compound & symmetry & theory & shear modulus G [GPa] & Young's modulus [GPa] & Poisson's coefficient ν & crystallographic density D$_x$ [g/cm3] & bulk modulus (K) [GPa] & universal anisotropy index (5G_V/G$_R$ + K$_V$/K$_R$ − 6) \\
\hline
ordered RhSn$_{0.5}$Si$_{0.5}$ & Pmmn & r2SCAN & 72.3 & 190 & 0.31 & 8.90 & 167 & 0.68 \\